DFT results

- FeAl2B2 (P4/mbm), neutral B-on-Fe antisite, 40-atom cell: HSEsol D(E) averaged from about 0.4 eV below to about 0.4 eV above E$_F$ 0.159 states/eV per atom, degree of spin polarisation around E$_F$ 0.52 %, total spin moment per cell 6.881 μ_B, maximum atom-resolved spin moment 1.683 μ_B
- triclinic Zr$_2$TaSe$_5$Te (P1, no. 1), neutral Ta self-interstitial, 36 atoms per supercell: rVV10 D(E) averaged from about 0.4 eV below to about 0.4 eV above E$_F$ 0.458 states/eV per atom
- cubic Fe$_3$Ir (Fm$\bar{3}$m, no. 225): GGA-PBEsol D(E) averaged from about 0.4 eV below to about 0.4 eV above E$_F$ 0.900 states/eV per atom, degree of spin polarisation around E$_F$ 2.48 %, maximum atom-resolved spin moment 2.700 μ_B
- trigonal Sc$_9$Ga$_3$O$_2$ (P$\bar{3}$m1, no. 164): HSE03 D(E) averaged from about 0.4 eV below to about 0.4 eV above E$_F$ 0.761 states/eV per atom